harmonic transition-state theory on RPBE//rev-vdW-DF2 run on MoO2Br2* dissociation to MoO2Br* + Br* on B/Mo(321) with 16.2 B atoms/nm², surface cell area 1.11 nm² (remark: it may split as it lands; the search may have missed a lower arrangement of the layer; may be too fast, as any rise to the separated fragments isn't counted) finished: log10 of the forward rate constant in s⁻¹ (200 °C) = 4.8, log10 of the forward rate constant in s⁻¹ (300 °C) = 6.2, log10 of the forward rate constant in s⁻¹ (400 °C) = 7.1